Simulation summary

clean NiAl(110), surface Ni atom (bonded to 6 Al and 4 Ni, and to C of the adsorbate; level with the adsorbate-free surface's top heavy atom) beside reacted Ni(CO)4 (split into C3NiO3 (on Al and Ni) and CO (on Ni)), adsorbed at a surface density of 1.08 × 10¹⁴ per cm² | PBEsol ΔSCF on r²SCAN+rVV10 geometries (remark: its lab check passed, but had no case like this; other products may be lower) | E_B(Ni 2p3/2) (E_F = 0, calibrated to one experimental line) 853.70 eV | Ni 2p3/2 CLS relative to the substrate component 0.83 eV
magnesia (Fm3̄m, #225), point defect N_O | DD-RSH-CAM (remark: a further charge may be stable; this method missed its lab check) | lowest value of q among the stable charge states -1 e
gas-phase dissociative ionization e⁻ + NEt → H2CN⁺ (rearranged) + CH3 + 2 e⁻, parent molecule: ethylnitrene | r²SCAN-D4//ωB97X-D3(BJ) (remark: not checked against measurements) | thermochemical threshold at 0 K 8.55 eV
polar orthorhombic (Pca21) ZrO₂ with Mg on 3.12% of the cation sites and compensating vacancies on 1.56% of the O sites, (001) film biaxially strained by +2%, one Zr₃₁MgO₆₃ SQS, P reversal in 32 f.u., lowest path found, path unconstrained | HSE06 on r²SCAN+rVV10 geometries | calculated VBM–CBM gap (at the transition state) 5.2 eV
wurtzite-type ZnO with magnesium substituted on 33.3% of the cation sites, (0001) film biaxially strained by 0%, one Zn₃₂Mg₁₆O₄₈ SQS, P reversal in 48 f.u., lowest path found, path unconstrained | DFT (r2SCAN) (remark: not checked against measurements) | switching barrier E_b 55.8 meV per formula unit
gas-phase dissociative ionization e⁻ + nBuNH2 → CH3CH2CH2CH2NH⁺ (rearranged) + H + 2 e⁻, parent molecule: butylamine | PBE0-D3(BJ)//ωB97X-D3(BJ) | thermochemical threshold at 0 K 9.24 eV
Ni5Al3 (Cmmm), with the a axis shorter than b | r²SCAN + Boltzmann transport (remark: this method missed its lab check) | EMFP at 295 K, ∥ a (ρλ product / phonon-limited resistivity) 9.93 nm | electron mean free path λ along b at 295 K, from the ρλ product and the phonon-limited resistivity 9.85 nm | electron mean free path λ along c at 295 K, from the ρλ product and the phonon-limited resistivity 10.1 nm | current-weighted electron MFP along a at 295 K 11.2 nm | electron mean free path along [010], weighted by contribution to the current, at 295 K 10.9 nm | λ_e along c (current-weighted, T = 295 K) 11.0 nm
Ge–Si bond cleavage in GeH(GeH₃)₂-SiH₃ (a cluster model of SiGe) by HF in aqueous solution, 3 additional explicit water molecules, 1 M etchant, direct pathway without adduct formation | B3LYP-D4/C-PCM (remark: this method missed its lab check; ωB97M-V's barriers for Ge and SiGe are far above those from measured etch rates) | ΔG at 25 °C from the lower to the upper of the two points defining the ωB97M-V barrier 196.3 kJ/mol